Computed values

Task: estimate the r²SCAN+rVV10 with HSE06 band edges result for fcc Pt(100) on tetragonal ZrO2(001), coincidence cell 2 (remark: this method failed a lab check: a barrier's change between two metals on one substrate).
Answer: electron barrier height 2.03 eV and hole barrier height 3.66 eV

Task: estimate the r²SCAN+rVV10 with HSE06 band edges result for cubic VN(100) on rock-salt MgO(100), coincidence cell 2 (remark: this method failed a lab check: a barrier's change between two metals on one substrate).
Answer: electron barrier height 3.43 eV and hole barrier height 3.26 eV

Task: estimate the r²SCAN+rVV10 with HSE06 band edges result for fcc Pt(100) on cubic MgS(100) (remark: this method failed a lab check: a barrier's change between two metals on one substrate).
Answer: electron barrier height 1.41 eV and hole barrier height 2.43 eV

Task: estimate the r²SCAN+rVV10 with HSE06 band edges result for cubic Co2MnSi(111) on cubic C(111) (remark: this method failed a lab check: a barrier's change between two metals on one substrate).
Answer: electron barrier height 4.01 eV and hole barrier height 1.29 eV